The gallium–scandium complex (Ga_Zr–Sc_Zr) in m-ZrO2 (charge -1, spin 1/2, about C1 symmetry, nucleus: Sc with 7 O at 2.06 to 2.29 Å, part of the defect, 2.29 Å from the atom with the most spin) was studied in DD-PBE0 on HSE06 geometries (remark: not checked against measurements; this charge is never the stable one; the sign means little, as η is near 1), where its quadrupole coupling eQVzz/h of ⁴⁵Sc equals -13.0 MHz.